DFT results

According to LAK on r2SCAN geometries, an In atom (neighbours O at 2.15, 2.20, 2.20, 2.25, 2.25 and 2.26 Å; nearest metal Zn at 2.99 Å; 5.7 Å from the defect) at an O vacancy holding one H (charge 0; as H on metal; the missing O was bonded to 2 In and 1 Zn; nearest metals Zn at 1.9 Å, In at 2.1 Å, In at 2.9 Å, In at 3.2 Å and In at 3.4 Å) in amorphous In-Zn mixed oxide with a molar In-to-Zn ratio of 1:1 (remark: not checked against measurements; a learned potential made the glass; it may ionize in a larger cell; the isotropic part lacks core polarization; this form is never the stable one in HSE06) has an a$_{iso}$(¹¹⁵In) of 51.5 MHz, a smallest-magnitude principal value of the ¹¹⁵In hyperfine tensor of 51.0 MHz, a ¹¹⁵In A-tensor principal value (middle by absolute value) of 51.2 MHz and a largest-magnitude principal value of the ¹¹⁵In hyperfine tensor of 52.4 MHz. At the HSE06 on r2SCAN geometries level, an In atom (neighbours O at 2.03, 2.04, 2.17, 2.22, 2.33 and 2.48 Å; nearest metal In at 3.07 Å; 4.85 Å from the defect) at an O vacancy holding one H (charge 0; as H on metal; the missing O was bonded to 2 In, 1 Ga and 1 Zn; nearest metals Zn at 1.9 Å, Ga at 2.0 Å, In at 2.5 Å, In at 3.0 Å and In at 3.6 Å) in amorphous 3:2:1 indium-gallium-zinc oxide (remark: not checked against measurements; a learned potential made the glass; it may ionize in a larger cell; this method's Ga and In couplings were 30 to 70% too small in two measured radicals; the isotropic part lacks core polarization; this form is never the stable one in HSE06) shows an a$_{iso}$(¹¹⁵In) of 193 MHz, a smallest-magnitude principal value of the ¹¹⁵In hyperfine tensor of 191 MHz, a ¹¹⁵In A-tensor principal value (middle by absolute value) of 191 MHz and a largest-magnitude principal value of the ¹¹⁵In hyperfine tensor of 196 MHz. According to r2SCAN meta-GGA, an In atom (neighbours O at 2.02, 2.13, 2.14, 2.23 and 2.29 Å; nearest metal Zn at 3.00 Å; 4.92 Å from the defect) at an O vacancy with one H 2.4 Å away (charge 0; as H on metal; the missing O was bonded to 1 Ga and 2 Zn; the metals nearest to the vacant site are Zn at 1.6 Å, Ga at 1.8 Å, Ga at 2.7 Å, Zn at 2.9 Å and Zn at 3.4 Å) in amorphous 1:3:6 indium-gallium-zinc oxide (remark: not checked against measurements; a learned potential made the glass; this method's Ga and In couplings were 30 to 70% too small in two measured radicals; the isotropic part lacks core polarization; this form is never the stable one in HSE06) has an a$_{iso}$(¹¹⁵In) of 69.7 MHz, a smallest-magnitude principal value of the ¹¹⁵In hyperfine tensor of 67.2 MHz, a ¹¹⁵In A-tensor principal value (middle by absolute value) of 67.7 MHz and a largest-magnitude principal value of the ¹¹⁵In hyperfine tensor of 74.1 MHz. According to HSE06 on r2SCAN geometries, an In atom (neighbours O at 2.14, 2.15, 2.21, 2.26, 2.27 and 2.31 Å; nearest metal Ga at 3.21 Å; 4.72 Å from the defect) at an O vacancy holding one H (charge 0; as H on metal; the missing O was bonded to 3 In; nearest metals In at 2.0 Å, In at 2.1 Å, In at 2.1 Å, Ga at 3.5 Å and In at 3.8 Å) in amorphous 3:1:1 indium-gallium-zinc oxide (remark: not checked against measurements; a learned potential made the glass; it may ionize in a larger cell; this method's Ga and In couplings were 30 to 70% too small in two measured radicals; the isotropic part lacks core polarization; this form is never the stable one in HSE06) has an a$_{iso}$(¹¹⁵In) of 103 MHz, a smallest-magnitude principal value of the ¹¹⁵In hyperfine tensor of 101 MHz, a ¹¹⁵In A-tensor principal value (middle by absolute value) of 101 MHz and a largest-magnitude principal value of the ¹¹⁵In hyperfine tensor of 109 MHz. At the LAK on r2SCAN geometries level, an In atom (neighbours O at 2.07, 2.11, 2.12, 2.16 and 2.18 Å; nearest metal Zn at 3.00 Å; 5.28 Å from the defect) at an O vacancy holding one H (charge 0; as H on metal; the missing O was bonded to 2 Ga and 1 Zn; nearest metals Ga at 1.7 Å, Zn at 1.9 Å, Ga at 2.3 Å, Zn at 3.0 Å and In at 3.4 Å) in amorphous 2:1:2 indium-gallium-zinc oxide (remark: not checked against measurements; a learned potential made the glass; it may ionize in a larger cell; the isotropic part lacks core polarization; this form is never the stable one in HSE06) shows an a$_{iso}$(¹¹⁵In) of 188 MHz, a smallest-magnitude principal value of the ¹¹⁵In hyperfine tensor of 184 MHz, a ¹¹⁵In A-tensor principal value (middle by absolute value) of 184 MHz and a largest-magnitude principal value of the ¹¹⁵In hyperfine tensor of 196 MHz. At the r2SCAN meta-GGA level, an In atom (neighbours O at 2.04, 2.10 and 2.12 Å; nearest metal Ga at 3.12 Å; 1.94 Å from the defect) with the most spin in its sphere at an O vacancy holding one H (charge 0; as H on metal; the missing O was bonded to 2 In and 2 Zn; nearest metals In at 1.9 Å, Zn at 2.2 Å, In at 2.3 Å, Zn at 2.3 Å and In at 3.3 Å) in amorphous In-Ga-Zn oxide (In:Ga:Zn = 4:2:3) (remark: not checked against measurements; a learned potential made the glass; this method's Ga and In couplings were 30 to 70% too small in two measured radicals; the isotropic part lacks core polarization; this form is never the stable one in HSE06) shows an a$_{iso}$(¹¹⁵In) of 3520 MHz, a smallest-magnitude principal value of the ¹¹⁵In hyperfine tensor of 3435 MHz, a ¹¹⁵In A-tensor principal value (middle by absolute value) of 3436 MHz and a largest-magnitude principal value of the ¹¹⁵In hyperfine tensor of 3691 MHz. At the r2SCAN meta-GGA level, an In atom (neighbours O at 2.06, 2.06, 2.19 and 2.20 Å; nearest metal Zn at 2.73 Å; 1.78 Å from the defect) with the most spin in its sphere at an O vacancy with one H 2.6 Å away (charge 0; as H on metal; the missing O was bonded to 3 In and 1 Zn; the metals nearest to the vacant site are In at 1.8 Å, Zn at 1.9 Å, In at 2.2 Å, In at 2.7 Å and In at 3.4 Å) in amorphous In-Zn mixed oxide with a molar In-to-Zn ratio of 2:1 (remark: not checked against measurements; a learned potential made the glass; the structure isn't a minimum in HSE06; it may ionize in a larger cell; this method's Ga and In couplings were 30 to 70% too small in two measured radicals; the isotropic part lacks core polarization; this form is never the stable one in HSE06) shows an a$_{iso}$(¹¹⁵In) of 1736 MHz, a smallest-magnitude principal value of the ¹¹⁵In hyperfine tensor of 1646 MHz, a ¹¹⁵In A-tensor principal value (middle by absolute value) of 1650 MHz and a largest-magnitude principal value of the ¹¹⁵In hyperfine tensor of 1913 MHz. According to HSE06 on r2SCAN geometries, an In atom (neighbours O at 2.12, 2.13, 2.14, 2.14 and 2.15 Å; H at 2.07 Å; nearest metal Zn at 2.92 Å; 2.07 Å from the defect) at an O vacancy holding one H (charge 0; as H on metal; the missing O was bonded to 3 In; nearest metals Ga at 2.0 Å, In at 2.3 Å, In at 2.3 Å, In at 2.6 Å and In at 3.7 Å) in amorphous 4:1:1 indium-gallium-zinc oxide (remark: not checked against measurements; a learned potential made the glass; the structure isn't a minimum in HSE06; it may ionize in a larger cell; this method's Ga and In couplings were 30 to 70% too small in two measured radicals; the isotropic part lacks core polarization; this form is never the stable one in HSE06) has an a$_{iso}$(¹¹⁵In) of 135 MHz, a smallest-magnitude principal value of the ¹¹⁵In hyperfine tensor of 120 MHz, a ¹¹⁵In A-tensor principal value (middle by absolute value) of 122 MHz and a largest-magnitude principal value of the ¹¹⁵In hyperfine tensor of 165 MHz.